Calculated properties

r2SCAN+U gives Na4CrO5 (P1) a volume of 14.4 Å³/atom. r2SCAN+U predicts that Bi3Fe4GdO12 (Pm, No. 6) has a density of 8.36 g/cm³ and an energy above competing phases of 21 meV/atom. r²SCAN predicts that MoW7(0001) surface (R-3m, No. 166) has a work function of 4.12 eV. AMSET (on r2SCAN's bands) predicts that AlCdSSb (Pca21, No. 29) (light: sun, lifetime: 1, gap: HSE06, bands: semilocal) has a mobility of electrons in the cell of 487.3 cm²/(V s) and a mobility of holes in the cell of 62.3 cm²/(V s). derived from the RPA on formation and cohesion (on r2SCAN's orbitals) predicts that stannic fluoride (SnF4) (I4/mmm, No. 139) has a formation energy per F atom by the RPA of -3.17 eV. r²SCAN gives Y2HgO4 (C2/m) a shear modulus of 53 GPa and a Young's modulus of 138 GPa. r2SCAN+rVV10 gives thiospinel magnesium thiochromite a formation energy of -1.26 eV/atom. AFQMC on cohesion (against r2SCAN+rVV10) predicts that rock-salt BaSe (Fm-3m) has a correction by AFQMC to the cohesive energy of -0.23 eV per atom. derived from G₀W₀@HSE06 gives HgMgSe2 (Pmn21, No. 31) a widening of HSE06's gap by G0W0 of 0.44 eV. r2SCAN+rVV10 predicts that S5Sn2Tl2(11-1) surface (C2/c, No. 15) has a surface energy of 0.34 J/m2. r²SCAN gives YCdIn (P-3m1) a volume of 25.2 Å³/atom. derived from the RPA on the spins' coupling (on r2SCAN+U's orbitals) predicts that Ba2FeO3Br (P4/nmm) has a lead of the best antiparallel order over parallel spins by the RPA of 132 meV per magnetic atom. AFQMC on cohesion (with the RPA's size correction) predicts that cristobalite-like germanium(IV) selenide (I-42d, No. 122) has a cohesive energy by AFQMC of 3.39 eV per atom and a share of the cohesive energy that comes from correlation of 52.3 %. As measured, GeSe2 (phase not stated) has a cohesive energy of 3.14 eV per atom (heats of formation). r²SCAN predicts that Fe5Mn5Si6 (Amm2, No. 38) has a formation energy of -0.34 eV/atom. r²SCAN predicts that AlCo3Fe2 (Cmmm, No. 65) has a density of 7.64 g/cm³, an energy above competing phases of 16 meV/atom, a cohesive energy of 4.84 eV/atom and a states at Fermi level of 0.17 per eV per atom. r²SCAN predicts that GaSiTa3 (Pmc21, No. 26) has a density of 13.29 g/cm³, an energy above competing phases of 28 meV/atom, a cohesive energy of 6.79 eV/atom and a states at Fermi level of 0.25 per eV per atom. r²SCAN predicts that S3SeZn4(11-23) surface (R3m, No. 160) has a surface energy of 0.67 J/m2. the RPA on the volume (on r2SCAN's orbitals) predicts that CSe3Th4 (Cmmm, No. 65) has a volume by the RPA of 24.49 Å³ per atom. derived from DFT (r2SCAN) gives Bi3O6Sc (R-3, No. 148) a band gap of the r2SCAN run from which G0W0 starts of 2.80 eV. PBEsol+DMFT at 600 K with a fixed double counting, paramagnetic gives CoSiV (Pnma, No. 62) a paramagnet's gap by DMFT of 0.0 eV, a mass enhancement by DMFT of 1.39, an electronic heat capacity coefficient γ by DMFT, per formula unit of 3.8 mJ/(mol K²), a largest instantaneous local moment along one axis by DMFT of 1.91 μB and a paramagnet's largest lasting local moment along one axis by DMFT of 0.28 μB. r²SCAN predicts that FeNi6Ti (P4/mmm, No. 123) has a formation energy of -0.26 eV/atom. r2SCAN+U gives O8Pb2Ti3 (C2/m, No. 12) a shear modulus of 38 GPa and a Young's modulus of 98 GPa. r²SCAN gives RhPSe (Pbca) a density of 7.00 g/cm³, an energy above competing phases of 5 meV/atom and a cohesive energy of 4.53 eV/atom. Measurements on RhPSe (pyrite-type derivative) find a density of 7.26 g/cm³ (298 K, ordered, X-ray density). r2SCAN+rVV10 predicts that silver bismuth ditelluride (AgBiTe2) (R-3m, No. 166) has a shear modulus of 21 GPa and a Young's modulus of 57 GPa. r²SCAN gives the (102) surface of CuHg2GaS4 (I-42m) a surface energy of 0.37 J/m2. r2SCAN+rVV10 gives Al3CsO21Se8 (P-62c, No. 190) a net magnetic moment of 0.00 μB/atom. r²SCAN gives Bi2PTi6 (P-62m, No. 189) a shear modulus of 49 GPa and a Young's modulus of 130 GPa. r2SCAN+rVV10 gives Ag2Ba2HfSe5(111) surface (C2/m, No. 12) a surface energy of 0.56 J/m2. r²SCAN gives CrB-type nickel monoboride(010) surface (without spin polarization) a work function of 5.07 eV. the RPA on the volume (on r2SCAN's orbitals) gives Li2MgN2Zn (I-42d, No. 122) a volume by the RPA of 9.95 Å³ per atom. r²SCAN gives CuFe5Hf6(100) surface (Immm, No. 71) a work function of 4.15 eV. HSE06 gives γ-barium aluminum pentafluoride a calculated band gap of 9.94 eV.